Simulation summary

Formula & System & Theory & Remark & Activation energy from the local Arrhenius slope for gaseous product desorption at 250 °C [eV] & log10 of the desorption rate constant of the gaseous product in s⁻¹ at 250 °C \\
\hline
OH-terminated amorphous TiO$_2$ (4.1 OH nm⁻²) & reaction O-H* + HfCp(OMe)3 → O-Hf(C5H5)(OMe)2* + MeOH (HfCp(OMe)3 = (cyclopentadienyl)trimethoxohafnium), lateral cell area 1.46 nm², under 10 Pa of gas & transition-state theory on ωB97M-V//r²SCAN+rVV10 & not checked against measurements; one patch of a glass that a learned potential made; with estimated vibrations & 1.39 & 5.0 \\
OH-terminated amorphous HfO$_2$ (6.7 OH nm⁻²) & reaction O-H* + Ru(EtCp)2 → O-Ru(EtCp)* + EtCpH (Ru(EtCp)2 = bis(ethylcyclopentadienyl)ruthenium) at a full inhibitor layer of aniline (bound by aniline + OH* → C6H6N* + H2O; 4.2 per nm²), less one molecule per cell,, lateral cell area 1.19 nm², under 10 Pa of gas & transition-state theory on rev-vdW-DF2//r²SCAN+rVV10 & not checked against measurements; one patch of a glass that a learned potential made; with estimated vibrations & 0.61 & 12.9 \\
SiOCH model surface of methylated a-SiO$_2$ (2.8 Si-CH$_3$/nm², 1.4 OH/nm²) & reaction O-H* + RuCpEt(CO)2 → O-RuEt(CO)2* + CpH (RuCpEt(CO)2 = dicarbonyl(cyclopentadienyl)(ethyl)ruthenium), lateral cell area 1.45 nm², under 10 Pa of gas & transition-state theory on ωB97M-V//r²SCAN+rVV10 & not checked against measurements; one patch of a glass that a learned potential made; the slab may have a lower form & 1.00 & 7.9 \\
OH-terminated amorphous Al$_2$O$_3$ (7.2 OH nm⁻²) & reaction CH3S* + H* → MeSH at a full inhibitor layer of methanethiol (bound by MeSH + OH* → CH3S* + H2O; 4.5 per nm²), 1.11 nm² supercell & transition-state theory on rev-vdW-DF2//r²SCAN+rVV10 & r2SCAN+rVV10 missed its lab check on layers' densities and losses; one patch of a glass that a learned potential made; the slab has a lower form; with estimated vibrations & 0.93 & 8.0 \\